First-principles data

Q: What does rev-vdW-DF2 give for the band of the Si-O stretch of OH bonded to Hf and Si (one mode per cell) at the reacting site before the step O-Hf(OMe)3* + H2O → O-Hf(OH)(OMe)2* + MeOH (earlier: Hf(OMe)4 monomer binds at O-H and loses OMe as MeOH) on α-cristobalite SiO2(101) slab bearing 4.9 single silanols (≡Si-OH) per square nanometer of surface (1.6 nm² supercell) (remark: not checked against measurements)?
A: The infrared intensity (per cell, field normal to the surface) is 72 km/mol.

Task: estimate the rev-vdW-DF2 result for the band of the wag of AsH2 bonded to Si (one mode per cell) at the reacting site after the step AsH3(g) → AsH2* + H* (at neighbouring atoms of two dimers in one row (bare Si and bare Ge)) on bare silicon (001) surface with a 2×1 reconstruction (2.4 nm² supercell) (remark: not checked against measurements; the product may have lower forms).
Answer: infrared intensity (per cell, field normal to the surface) 5.0 km/mol